## Cs₂RbGaSb₂ (space group Ibam, orthorhombic)
r2SCAN+rVV10 results
volume: 42 Å³/atom

## V₃Pd₂ (space group I4/mmm, tetragonal)
r²SCAN results
volume: 14 Å³/atom